Simulation summary

According to LDA, Ti<sub>6</sub>GeSb (No. 38) (1 + 1 superlattice) has a density of electronic states g(E) within roughly 0.4 eV on either side of the Fermi level of 1.049 states/eV per atom.
At the r2SCAN+SOC level, SrCaAu2Zn2 (P21/c) (2 + 2 superlattice) shows a density of electronic states g(E) within roughly 0.4 eV on either side of the Fermi level of 0.493 states/eV per atom.
According to PBEsol+SOC, AuCuAgS<sub>2</sub> (gold copper silver sulfide) (No. 123) (1 + 1 superlattice) has a density of electronic states g(E) within roughly 0.4 eV on either side of the Fermi level of 0.221 states/eV per atom.
At the r2SCAN-L level, intermetallic ZrTl<sub>3</sub>Cd<sub>3</sub> (No. 160) (2 + 2 superlattice) shows a density of electronic states g(E) within roughly 0.4 eV on either side of the Fermi level of 0.430 states/eV per atom.